{"formula": "InF(NH₂)₂(g) dissociating to InF(NH₂)(g) and NH₂(g)", "xc": "r²SCAN-D4//ωB97X-D3(BJ)", "remark": "not checked against measurements", "ΔE_diss(0 K) [eV]": 2.69}